Computed values

Q: What does r2SCAN give for an O atom (bonded to 4 In; 3.81 Å from the defect) at an O vacancy holding one H (charge -1; as H on metal; the missing O was bonded to 1 In and 2 Zn; nearest metals Zn at 1.9 Å, In at 2.4 Å, Zn at 2.8 Å, Ga at 3.2 Å and Ga at 3.4 Å) in low-density amorphous structure of InGaZnO4 at 5.24 grams per cubic centimetre (remark: not checked against measurements; a learned potential made the glass; metals trap two of the electrons, and in HSE06 such forms are almost never as stable as charge +1; without the cell's charged background, about 0.2 eV higher per unit of positive charge; with the core hole its sign may differ)?
A: The initial-state O 1s binding-energy shift (relative to its element's mean in the defect-free film) is 0.12 eV and the initial-state O 1s binding-energy shift (relative to the same atom without the defect) is 0.12 eV.